DFT results

r²SCAN+rVV10 predicts that Mo on S's site beside a vacancy of S across the layer in free-standing monolayer 2H-MoS2 (remark: not checked against measurements) has a binding energy E_b (neutral pair from neutral constituents, energy released on pairing) of -0.07 eV.